Computed values

GaYSc6N8 in P-1; DFT-LDA (remark: doubtful: it includes the strain energy of another functional's geometry); ΔH_mix relative to Sc3YN4 (C2/m) and Sc3GaN4 (C2/m): 20.09 meV/atom